Relaxed structures from a DFT study of interstitial H near the interface of Al2O3 on In0.5Ga0.5As(110)

They can include metastable forms and reference structures, such as a clean host or a free molecule. Learned potentials proposed many of the starting structures, and made any amorphous part.

A periodic cell (Al60As54Ga30H5In24O90, charge +1), relaxed in r2SCAN:
263
Lattice="11.849 0 0 0 12.4576 0 0.4713 -0.3127 30.4117" pbc="T T T"
As 1.639 4.082 0.14
As 7.357 8.262 0.155
As 1.612 0 0.307
As 7.818 4.141 0.424
Ga 3.228 5.952 0.488
Ga 9.082 1.901 0.633
Ga 8.888 6.454 0.647
As 1.908 8.206 0.577
Ga 8.926 10.036 0.706
As 7.731 12.285 0.798
Ga 2.798 2.083 0.862
Ga 2.843 10.466 0.863
H 8.548 12.3 2.075
In 0.241 4.115 2.384
In 6.158 4.144 2.517
In 6.09 8.203 2.457
In 0.184 12.361 2.531
As 10.492 2.027 2.622
As 4.471 2.115 2.628
As 4.468 6.146 2.602
As 10.417 6.163 2.552
In 0.181 8.211 2.615
As 10.428 10.265 2.629
As 4.449 10.265 2.653
In 5.882 12.413 2.727
As 1.699 4.11 4.593
As 7.676 4.091 4.643
As 7.639 8.233 4.587
As 1.737 12.398 4.647
Ga 9.028 2.015 4.666
Ga 3.077 2.051 4.708
Ga 3.13 6.135 4.681
Ga 9.035 6.174 4.652
As 1.763 8.214 4.679
Ga 3.075 10.316 4.729
Ga 8.996 10.309 4.671
As 7.626 12.404 4.692
In 0.126 -0.056 6.723
As 10.376 2.012 6.732
In 0.117 4.093 6.696
In 6.071 4.086 6.739
As 4.468 6.153 6.736
As 10.372 6.166 6.725
In 0.115 8.241 6.729
In 6.065 8.228 6.703
As 4.477 10.316 6.739
As 10.374 10.325 6.712
In 6.052 -0.046 6.798
As 4.448 2.026 6.762
As 1.718 -0.059 8.796
Ga 3.065 2.03 8.836
Ga 9.019 2.02 8.825
As 1.698 4.097 8.788
As 7.654 4.088 8.822
Ga 3.069 6.168 8.785
Ga 9.015 6.167 8.818
As 1.712 8.248 8.792
As 7.661 8.243 8.778
Ga 3.08 10.32 8.784
Ga 9.011 10.329 8.786
As 7.654 -0.051 8.852
As 4.455 6.16 10.817
As 4.479 10.318 10.8
As 10.358 10.329 10.842
In 11.968 -0.053 10.882
In 6.031 -0.035 10.925
As 4.429 2.024 10.907
As 10.363 2.022 10.902
In 6.047 4.085 10.907
In 11.974 4.085 10.902
As 10.376 6.164 10.892
In 6.051 8.229 10.856
In 11.966 8.254 10.884
Ga 8.904 10.352 12.849
As 1.755 -0.09 12.932
Ga 3.104 6.169 12.873
As 1.754 8.254 12.92
Ga 3.151 10.319 12.866
As 7.582 -0.014 13.021
Ga 3.104 2.003 13.02
Ga 8.972 2.03 12.978
As 1.759 4.09 12.956
As 7.599 4.108 13.021
Ga 8.988 6.168 12.963
As 7.61 8.227 12.952
In 11.841 -0.114 14.866
In 11.932 8.326 14.95
As 10.255 10.29 14.852
As 4.565 10.39 14.874
As 10.446 2.046 14.974
In 12.032 4.1 15.043
As 4.37 6.164 14.979
As 10.424 6.17 14.994
In 5.991 8.215 15.038
In 5.991 4.085 15.136
As 4.442 1.998 15.153
In 6.218 -0.007 15.314
Ga 2.602 6.467 16.684
Ga 3.012 10.325 16.739
As 1.595 -0.083 16.918
Ga 8.905 10.271 16.914
Ga 2.786 2.037 17.012
As 7.91 3.837 16.984
Ga 9.005 6.029 17.002
As 7.562 8.068 17.158
As 1.373 8.498 17.153
Ga 9.576 1.774 17.296
As 1.493 4.268 17.321
As 7.798 -0.016 17.437
H 3.978 10.459 17.987
H 7.162 3.978 18.296
O 3.577 6.642 18.32
O 10.316 9.985 18.273
O 10.799 2.815 18.439
O 9.963 5.543 18.842
O 3.388 1.446 18.891
O 10.448 0.483 19.026
O 4.964 4.062 19.124
Al 11.326 4.431 19.071
Al 10.967 11.343 19.187
Al 2.089 0.14 19.278
Al 3.772 5.279 19.389
Al 3.847 7.842 19.575
Al 7.024 8.436 19.599
O 5.148 9.02 19.567
Al 9.722 9.099 19.709
O 8.031 9.867 19.673
O 0.773 11.179 19.723
Al 11.152 1.819 19.948
O 8.747 7.657 19.863
Al 4.011 2.678 19.981
O 6.25 11.56 20.057
O 2.762 4.077 20.23
Al 8.984 6.023 20.236
O 3.181 11.282 20.247
O 1.09 1.36 20.261
O 2.283 8.366 20.349
Al 4.836 10.609 20.309
O 5.919 2.293 20.401
Al 6.23 4.009 20.375
O 0.699 5.703 20.408
O 7.331 5.383 20.525
O 4.5 6.49 20.522
Al 1.868 10.109 20.528
Al 6.299 0.67 20.744
O 10.93 3.604 20.725
O 11.263 8.536 20.663
Al 8.084 11.196 20.747
O 10.051 10.745 20.751
Al 0.772 7.395 20.885
O 8.029 0.522 21.097
O 6.68 7.939 21.377
Al 1.644 4.613 21.486
Al 5.925 6.312 21.593
O 10.652 1.192 21.681
O 3.536 2.139 21.67
Al 1.844 1.784 21.784
O 5.435 4.487 21.909
O 9.809 5.93 21.858
Al 11.155 9.954 21.962
O 5.237 0.411 22.076
O 1.162 9.968 22.145
O 4.959 10.181 22.089
Al 8.993 1.405 22.221
Al 10.193 4.197 22.226
O 7.741 10.482 22.382
O 1.127 3.197 22.521
Al 6.439 9.251 22.524
O 8.725 3.14 22.6
O 2.606 5.436 22.715
O 0.551 7.083 22.703
Al 11.454 0.421 23.049
O 1.402 0.5 22.954
Al 4.81 1.972 22.986
Al 10.607 7.156 22.979
O 5.184 6.583 23.166
O 10.398 8.883 23.174
Al 4.745 11.599 23.223
Al 4.307 5.021 23.323
O 11.015 11.243 23.295
O 8.913 0.437 23.707
O 11.112 4.383 23.71
Al 1.942 9.663 23.7
O 2.873 8.183 23.813
O 6.433 1.966 23.891
Al 1.943 6.623 23.899
Al 7.934 11.381 23.933
O 4.258 3.415 24.043
Al 7.579 3.302 24.102
O 3.19 10.889 24.121
O 4.078 0.734 24.159
O 6.119 8.737 24.162
O 6.235 11.678 24.194
Al 0.449 2.995 24.289
O 11.167 1.556 24.364
Al 4.51 7.651 24.381
Al 2.333 0.573 24.475
O 10.102 6.71 24.604
Al 10.696 10.038 24.59
O 6.902 4.75 24.659
O 3.575 6.037 24.912
O 0.678 9.677 24.908
O 2.043 2.241 24.97
O 8.842 10.274 24.951
Al 9.491 1.278 25.218
Al 11.207 5.338 25.244
Al 5.987 0.672 25.263
O 8.806 2.92 25.343
O 0.883 6.405 25.379
Al 3.68 2.794 25.577
O 12.067 3.848 25.849
Al 6.539 8.519 25.876
Al 3.306 11.022 25.949
O 2.037 -0.202 26.025
O 7.695 0.471 25.964
O 7.5 7.016 26.059
Al 9.248 7.032 26.13
O 4.806 8.182 26.105
O 5 1.807 26.343
Al 6.825 5.316 26.286
O 4.903 11.463 26.318
O 10.755 10.319 26.373
Al 3.764 5.624 26.639
O 2.98 3.998 26.738
O 10.182 5.661 26.753
O 2.504 9.711 26.817
Al 0.64 9.953 26.757
Al 8.956 10.108 26.772
O 10.07 1.41 26.873
O 7.112 9.821 26.921
Al 8.96 3.049 27.145
O 5.354 5.459 27.091
Al 1.163 6.818 27.114
Al 1.306 3.674 27.231
O 9.427 8.372 27.261
O 7.71 4.31 27.482
O 2.877 6.977 27.456
Al 3.735 8.572 27.482
O 12.15 8.279 27.611
Al 7.894 0.339 27.725
Al 5.732 10.732 27.697
Al 1.744 0.334 27.779
O 0.928 1.984 27.808
O 0.733 5.276 27.945
O 0.493 11.465 27.954
O 9.055 11.466 27.978
Al 4.941 1.215 28.086
Al 11.069 1.859 28.228
O 6.258 -0.124 28.308
O 3.365 0.572 28.254
O 8.022 1.99 28.272
O 10.386 3.509 28.304
Al 10.842 5.211 28.335
O 4.71 9.573 28.491
Al 10.622 8.254 28.593
Al 10.71 11.482 28.766
Al 6.934 3.319 28.852
O 5.409 2.574 29.04
O 10.517 6.612 29.346
O 10.697 0.709 29.495
O 10.582 9.808 29.477
H 4.692 5.823 29.712
H 1.457 8.052 29.8

A periodic cell (Al60As54Ga30H5In24O90, charge +1), relaxed in r2SCAN:
263
Lattice="11.849 0 0 0 12.4576 0 0.4713 -0.3127 30.4117" pbc="T T T"
As 1.633 4.05 0.119
As 1.626 8.158 0.202
As 7.321 8.197 0.228
As 7.777 4.171 0.439
As 1.631 12.28 0.409
Ga 3.092 6.107 0.478
Ga 8.917 6.425 0.684
Ga 2.733 2 0.801
Ga 9.049 2.025 0.752
As 7.809 12.259 0.845
Ga 8.964 9.777 0.944
Ga 2.765 10.175 0.893
H 8.753 12.214 2.021
In 0.257 4.087 2.367
In 6.09 4.101 2.528
In 0.323 8.125 2.481
In 6.053 8.101 2.542
As 4.444 2.032 2.569
As 4.401 6.085 2.595
As 10.447 6.143 2.575
In 0.162 12.306 2.57
As 10.505 2.005 2.686
As 4.438 10.167 2.656
As 10.49 10.153 2.762
In 5.836 12.323 2.775
As 7.656 4.05 4.634
As 1.706 4.059 4.588
As 7.638 8.164 4.633
Ga 3.077 1.995 4.687
Ga 9.015 1.985 4.698
Ga 3.132 6.091 4.698
Ga 9.046 6.118 4.665
As 1.757 8.158 4.665
Ga 3.077 10.248 4.734
Ga 8.988 10.235 4.739
As 1.737 12.341 4.668
As 7.639 12.348 4.68
As 4.447 1.98 6.749
In 0.127 4.038 6.693
In 6.07 4.042 6.747
As 10.377 6.109 6.737
In 0.113 8.188 6.712
In 6.054 8.178 6.738
As 4.474 10.271 6.749
In 0.126 12.358 6.741
As 10.371 1.966 6.754
As 4.463 6.103 6.757
As 10.377 10.278 6.756
In 6.05 12.365 6.79
As 7.65 -0.09 8.85
Ga 3.068 1.99 8.833
Ga 9.016 1.981 8.843
As 7.653 4.048 8.831
As 1.698 4.054 8.793
Ga 3.065 6.127 8.798
Ga 9.017 6.124 8.829
As 1.707 8.208 8.785
As 7.663 8.2 8.801
Ga 3.078 10.28 8.793
Ga 9.008 10.289 8.816
As 1.719 12.361 8.809
As 4.453 6.127 10.828
As 4.478 10.285 10.809
In 6.028 -0.067 10.925
In 11.97 -0.083 10.895
As 4.43 1.993 10.906
As 10.363 1.99 10.916
In 6.046 4.054 10.916
In 11.975 4.051 10.907
As 10.378 6.131 10.901
In 6.049 8.195 10.873
In 11.968 8.221 10.882
As 10.36 10.297 10.862
As 1.76 -0.113 12.94
Ga 3.105 6.145 12.884
As 1.754 8.229 12.921
Ga 3.152 10.293 12.874
Ga 8.902 10.33 12.862
As 7.58 -0.037 13.022
Ga 3.107 1.981 13.02
Ga 8.97 2.007 12.99
As 1.76 4.066 12.962
As 7.599 4.085 13.029
Ga 8.989 6.144 12.969
As 7.612 8.204 12.966
In 11.844 -0.127 14.87
In 11.929 8.309 14.946
As 10.258 10.278 14.86
As 4.564 10.373 14.884
As 10.448 2.032 14.984
In 12.034 4.086 15.049
As 4.372 6.151 14.989
As 10.424 6.153 14.998
In 5.996 4.075 15.148
In 5.995 8.2 15.051
As 4.448 1.988 15.152
In 6.217 -0.021 15.314
Ga 2.604 6.469 16.689
Ga 3.002 10.311 16.741
As 1.604 -0.082 16.918
Ga 8.912 10.269 16.921
Ga 2.794 2.039 17.007
As 7.918 3.831 16.995
Ga 9.01 6.025 17.011
As 7.571 8.066 17.167
As 1.359 8.489 17.153
Ga 9.586 1.761 17.308
As 1.499 4.27 17.324
As 7.8 -0.02 17.435
H 3.96 10.429 17.997
H 7.175 3.972 18.312
O 3.582 6.658 18.323
O 10.329 9.996 18.278
O 10.799 2.83 18.442
O 9.972 5.554 18.847
O 3.403 1.459 18.884
O 10.463 0.498 19.014
O 4.973 4.083 19.117
Al 11.335 4.443 19.067
Al 10.982 11.357 19.186
Al 2.104 0.155 19.274
Al 3.782 5.299 19.393
Al 3.863 7.859 19.574
Al 7.042 8.447 19.605
O 5.17 9.03 19.562
Al 9.739 9.112 19.716
O 8.048 9.878 19.684
O 0.788 11.199 19.724
Al 11.166 1.836 19.943
O 8.765 7.669 19.866
Al 4.026 2.697 19.968
O 6.271 11.57 20.049
O 1.104 1.383 20.248
O 2.772 4.094 20.228
Al 9.003 6.039 20.247
O 3.2 11.299 20.244
O 2.301 8.387 20.348
Al 4.856 10.621 20.297
O 5.938 2.312 20.383
Al 6.245 4.029 20.363
O 0.716 5.733 20.415
O 7.348 5.4 20.531
O 4.518 6.508 20.522
Al 1.885 10.128 20.525
Al 6.321 0.687 20.719
O 10.954 3.626 20.727
O 11.275 8.554 20.672
O 10.068 10.767 20.753
Al 8.104 11.209 20.757
Al 0.79 7.42 20.898
O 8.048 0.539 21.089
O 6.699 7.954 21.382
Al 1.655 4.637 21.484
Al 5.944 6.326 21.595
O 10.67 1.209 21.672
O 3.553 2.158 21.657
Al 1.86 1.814 21.767
O 5.442 4.496 21.899
O 9.83 5.953 21.869
Al 11.167 9.974 21.967
O 5.258 0.434 22.052
O 1.175 9.98 22.137
O 4.982 10.192 22.075
Al 9.01 1.422 22.213
Al 10.221 4.221 22.232
O 7.763 10.501 22.395
O 1.144 3.218 22.519
Al 6.46 9.268 22.528
O 8.755 3.157 22.597
O 2.615 5.458 22.714
O 0.57 7.114 22.719
O 1.427 0.522 22.928
Al 11.481 0.446 23.036
Al 4.836 2.001 22.962
Al 10.624 7.187 22.994
O 5.206 6.591 23.169
O 10.407 8.915 23.185
Al 4.764 11.617 23.188
Al 4.314 5.038 23.313
O 11.048 11.271 23.293
O 8.935 0.459 23.703
O 11.137 4.407 23.718
Al 1.953 9.659 23.685
O 2.901 8.194 23.818
O 6.449 1.993 23.872
Al 1.962 6.637 23.919
Al 7.945 11.411 23.949
O 4.269 3.433 24.033
O 4.116 0.749 24.136
Al 7.607 3.318 24.093
O 3.191 10.913 24.079
O 6.137 8.751 24.164
O 6.238 11.687 24.177
Al 0.473 3.018 24.292
Al 2.373 0.582 24.434
O 11.194 1.575 24.36
Al 4.536 7.653 24.39
O 6.958 4.78 24.641
O 10.132 6.741 24.621
Al 10.723 10.085 24.601
O 3.591 6.038 24.908
O 0.687 9.668 24.895
O 2.063 2.241 24.956
O 8.881 10.324 24.969
Al 5.956 0.689 25.23
Al 9.529 1.299 25.204
O 8.832 2.931 25.339
Al 11.234 5.361 25.258
O 0.908 6.421 25.406
Al 3.682 2.828 25.567
O 7.663 0.487 25.927
O 12.086 3.86 25.857
Al 6.565 8.539 25.88
Al 3.319 10.991 25.901
O 2.076 -0.191 25.988
O 7.536 7.045 26.076
O 4.843 8.161 26.115
Al 9.286 7.07 26.152
O 4.987 1.827 26.328
Al 6.864 5.342 26.267
O 4.89 11.484 26.302
O 10.815 10.43 26.387
Al 3.782 5.618 26.637
O 2.97 4.003 26.744
O 2.539 9.657 26.737
Al 0.668 9.91 26.743
O 10.202 5.68 26.764
Al 9.005 10.16 26.786
O 10.051 1.388 26.878
O 7.129 9.855 26.905
Al 8.984 3.069 27.137
O 5.378 5.418 27.057
Al 1.184 6.827 27.158
Al 1.296 3.686 27.265
O 9.474 8.429 27.269
O 2.906 6.963 27.448
O 7.758 4.356 27.474
Al 3.757 8.56 27.488
O 12.15 8.295 27.613
Al 1.835 0.422 27.677
Al 7.825 0.4 27.673
Al 5.736 10.76 27.675
O 0.898 1.963 27.781
O 0.729 5.285 27.97
O 0.829 11.374 28.021
O 8.912 11.49 28.025
Al 4.949 1.287 28.083
Al 11.045 1.807 28.244
O 6.218 -0.075 28.292
O 3.369 0.688 28.324
O 8.01 2.028 28.25
O 10.407 3.496 28.298
Al 10.838 5.214 28.351
O 4.727 9.594 28.467
Al 10.647 8.283 28.636
Al 6.946 3.382 28.825
O 5.424 2.65 29.014
H 1.06 11.16 28.96
O 10.487 6.62 29.353
Al 9.995 11.529 29.411
O 10.626 0.744 29.574
O 10.49 9.807 29.583
H 4.647 5.82 29.757

A periodic cell (Al60As54Ga30H5In24O90, charge +1), relaxed in r2SCAN:
263
Lattice="11.849 0 0 0 12.4576 0 0.4713 -0.3127 30.4117" pbc="T T T"
As 1.786 4.235 0.004
As 1.715 8.258 0.129
As 7.398 8.291 0.187
Ga 3.392 2.493 0.44
As 7.817 4.136 0.444
Ga 3.229 6.275 0.428
As 2.142 0.088 0.634
Ga 9.099 1.899 0.665
Ga 8.917 6.468 0.651
Ga 8.999 10.035 0.726
Ga 2.954 10.205 0.767
As 7.78 12.276 0.783
H 8.598 12.293 2.061
In 0.382 4.147 2.258
In 0.357 8.229 2.401
As 10.528 6.19 2.491
In 6.158 8.227 2.502
As 10.594 2.077 2.576
As 4.586 2.176 2.565
In 6.227 4.219 2.582
As 4.513 6.198 2.564
As 4.522 10.279 2.626
As 10.562 10.279 2.592
In 0.284 12.411 2.562
In 5.944 -0.019 2.7
As 1.769 4.155 4.523
Ga 9.114 2.05 4.633
Ga 3.139 2.102 4.632
As 7.793 4.147 4.65
Ga 3.205 6.189 4.64
Ga 9.169 6.215 4.617
As 1.809 8.242 4.592
As 7.76 8.264 4.578
Ga 9.107 10.349 4.632
As 1.834 -0.028 4.66
As 7.709 -0.023 4.655
Ga 3.148 10.32 4.69
In 0.199 4.12 6.642
In 0.204 -0.022 6.721
As 10.451 2.043 6.707
As 4.522 2.061 6.697
In 6.145 4.123 6.717
As 4.538 6.189 6.704
As 10.465 6.199 6.71
In 0.197 8.277 6.666
In 6.152 8.256 6.674
As 4.553 10.338 6.703
As 10.453 10.361 6.693
In 6.123 -0.016 6.758
As 1.771 4.123 8.746
As 1.779 8.278 8.748
As 1.797 -0.031 8.786
As 7.714 -0.022 8.823
Ga 9.082 2.048 8.795
Ga 3.142 2.059 8.79
As 7.72 4.118 8.804
Ga 3.14 6.199 8.751
Ga 9.087 6.195 8.793
As 7.73 8.269 8.762
Ga 3.156 10.344 8.753
Ga 9.076 10.358 8.761
As 4.509 6.185 10.797
In 0.179 8.28 10.842
In 6.11 8.251 10.833
As 4.539 10.342 10.781
As 10.416 10.354 10.824
In 0.18 -0.028 10.861
In 6.091 -0.01 10.898
As 4.488 2.049 10.881
As 10.424 2.047 10.873
In 0.19 4.108 10.86
In 6.104 4.112 10.883
As 10.44 6.188 10.874
Ga 3.199 10.341 12.842
Ga 8.958 10.372 12.833
As 1.798 -0.07 12.923
Ga 9.024 2.053 12.945
As 1.805 4.11 12.932
Ga 3.149 6.192 12.85
Ga 9.048 6.192 12.947
As 7.663 8.246 12.936
As 1.799 8.278 12.896
As 7.636 0.009 13
Ga 3.15 2.021 12.996
As 7.653 4.132 12.999
As 4.617 10.411 14.848
In 11.876 -0.097 14.856
As 10.484 2.068 14.95
In 11.989 8.356 14.941
As 10.291 10.306 14.852
In 12.074 4.118 15.021
As 4.404 6.18 14.963
As 10.474 6.197 14.994
In 6.031 8.228 15.012
As 4.472 2.008 15.144
In 6.018 4.098 15.094
In 6.264 0.014 15.291
Ga 2.633 6.47 16.673
Ga 3.088 10.36 16.73
As 1.625 -0.082 16.911
Ga 8.924 10.281 16.909
Ga 2.807 2.038 17.01
As 7.918 3.87 16.962
Ga 9.031 6.052 16.989
As 1.445 8.531 17.144
Ga 9.563 1.829 17.25
As 7.576 8.081 17.151
As 1.51 4.271 17.317
As 7.825 0.005 17.433
H 4.067 10.537 17.968
H 7.162 3.999 18.269
O 3.587 6.615 18.323
O 10.309 9.971 18.288
O 10.804 2.803 18.434
O 9.962 5.537 18.847
O 3.383 1.426 18.91
O 10.426 0.464 19.067
O 4.958 4.033 19.145
Al 11.319 4.419 19.077
Al 10.947 11.329 19.211
Al 2.075 0.124 19.279
Al 3.759 5.249 19.389
Al 3.828 7.812 19.585
Al 7.009 8.416 19.601
O 5.131 8.989 19.566
Al 9.704 9.079 19.715
O 8.013 9.849 19.684
O 0.759 11.164 19.723
O 8.726 7.636 19.868
Al 11.128 1.806 19.954
Al 3.998 2.655 20.002
O 6.234 11.541 20.063
O 2.75 4.052 20.243
Al 8.97 6.001 20.238
O 3.164 11.25 20.245
O 1.071 1.348 20.262
Al 4.821 10.583 20.296
O 5.904 2.272 20.44
Al 6.216 3.987 20.403
O 0.679 5.674 20.412
O 2.261 8.336 20.359
O 7.318 5.358 20.535
O 4.476 6.46 20.536
Al 1.846 10.083 20.526
O 10.893 3.584 20.728
O 11.242 8.511 20.671
Al 6.279 0.644 20.764
O 10.031 10.719 20.768
Al 8.068 11.172 20.765
Al 0.749 7.367 20.894
O 8.008 0.495 21.125
O 6.661 7.915 21.384
Al 1.628 4.591 21.495
Al 5.901 6.294 21.607
O 10.633 1.188 21.711
O 3.512 2.117 21.692
Al 1.817 1.769 21.785
O 5.423 4.468 21.935
O 9.788 5.908 21.866
Al 11.134 9.929 21.975
O 5.211 0.386 22.093
O 1.141 9.948 22.146
O 4.946 10.153 22.084
Al 8.97 1.385 22.243
Al 10.163 4.174 22.235
O 7.717 10.456 22.4
O 1.099 3.178 22.53
Al 6.416 9.22 22.539
O 8.694 3.119 22.627
O 2.583 5.413 22.725
O 0.524 7.055 22.709
O 1.38 0.48 22.952
Al 4.792 1.954 23
Al 10.581 7.134 22.99
Al 11.431 0.403 23.069
O 5.158 6.569 23.18
O 10.383 8.862 23.191
Al 4.733 11.561 23.222
Al 4.284 5.003 23.34
O 10.994 11.224 23.305
O 8.882 0.418 23.733
O 11.075 4.347 23.723
Al 1.916 9.638 23.701
O 2.84 8.157 23.828
O 6.406 1.943 23.915
Al 1.909 6.595 23.911
Al 7.906 11.356 23.952
Al 7.548 3.283 24.127
O 4.237 3.394 24.062
O 3.182 10.86 24.114
O 4.076 0.718 24.196
O 6.088 8.712 24.182
O 6.204 11.642 24.216
Al 0.422 2.972 24.305
O 11.142 1.525 24.401
Al 4.476 7.629 24.402
Al 2.325 0.552 24.454
O 10.065 6.684 24.61
Al 10.677 10.025 24.605
O 6.868 4.723 24.701
O 3.55 6.009 24.914
O 0.657 9.663 24.915
O 2.023 2.208 24.973
O 8.825 10.254 24.964
Al 9.458 1.259 25.241
Al 5.944 0.648 25.272
Al 11.166 5.304 25.255
O 8.759 2.893 25.384
O 0.843 6.372 25.384
Al 3.651 2.77 25.59
O 12.042 3.822 25.861
Al 6.496 8.479 25.899
Al 3.282 10.979 25.942
O 2.002 -0.245 25.982
O 7.64 0.438 25.984
O 7.452 6.978 26.099
Al 9.204 7.003 26.133
O 4.759 8.169 26.134
Al 6.774 5.277 26.332
O 4.981 1.799 26.4
O 10.74 10.334 26.391
O 4.859 11.465 26.357
Al 3.717 5.594 26.638
O 2.94 3.968 26.741
O 10.098 5.602 26.744
O 2.479 9.691 26.831
Al 0.62 9.924 26.767
Al 8.934 10.078 26.78
O 9.979 1.362 26.919
O 7.082 9.79 26.922
O 5.293 5.406 27.119
Al 1.118 6.797 27.126
Al 8.862 3.006 27.192
O 9.409 8.351 27.25
Al 1.271 3.672 27.261
O 2.833 6.936 27.43
O 7.595 4.24 27.55
Al 3.675 8.534 27.543
O 12.105 8.262 27.572
Al 1.684 0.343 27.672
Al 7.852 0.291 27.738
Al 5.707 10.678 27.705
O 0.871 1.969 27.786
O 0.657 5.26 27.939
O 9.014 11.43 27.99
O 0.493 11.467 27.971
Al 4.883 1.091 28.081
Al 11.021 1.839 28.233
O 6.216 -0.182 28.337
O 3.271 0.556 28.252
O 7.899 1.938 28.309
O 10.313 3.474 28.314
Al 10.77 5.182 28.327
O 4.686 9.543 28.519
Al 10.612 8.237 28.593
Al 10.684 11.462 28.745
Al 6.845 3.248 28.956
O 5.292 2.386 29.252
O 10.475 6.592 29.323
O 10.71 0.675 29.494
O 10.586 9.799 29.454
H 4.824 5.977 29.742
H 1.573 12.104 29.96
